DFT results

With HSE06 on r²SCAN geometries, we obtain for heavily Al-doped diamond (Fd-3m, doping concentration 2.8 × 10²¹ cm⁻³, 1.56% of C lattice sites) (periodic array of neutral dopants, at the undoped r2SCAN lattice, no spin-orbit coupling) (remark: not checked against measurements; its carriers are neither clearly free nor bound; the valence band edge is ill-defined) a calculated mean energy of the in-gap dopant band (majority spin, VBM = 0) of 0.12 eV, a calculated E$_{bottom}$(in-gap impurity band, majority spin) − E$_V$ of -0.23 eV, a calculated top of the majority-spin in-gap impurity band relative to the VBM of 0.50 eV, an occupation of the spin-up (majority) impurity band in the bandgap of 97 %, a weight of the majority-spin in-gap impurity states on the Al site of 11 % and a proportion of the impurity-induced majority-spin gap states on the aluminum atom's nearest neighbours of 29 %. Calculations on InAlP$_2$:Sn (P-4m2, 12.5% of Al sites, [Sn] = 1.4×10²¹ cm⁻³) (ordered alloy, periodic array of neutral dopants, at the undoped r2SCAN lattice, no spin-orbit coupling) with HSE06 on r²SCAN geometries (remark: not checked against measurements; its carriers are neither clearly free nor bound) yield a calculated mean energy of the in-gap dopant band (majority spin, VBM = 0) of 2.01 eV, a calculated E$_{bottom}$(in-gap impurity band, majority spin) − E$_V$ of 1.70 eV, a calculated top of the majority-spin in-gap impurity band relative to the VBM of 2.10 eV, an occupation of the spin-up (majority) impurity band in the bandgap of 100 %, a weight of the majority-spin in-gap impurity states on the Sn site of 31 % and a proportion of the impurity-induced majority-spin gap states on the tin atom's nearest neighbours of 44 %.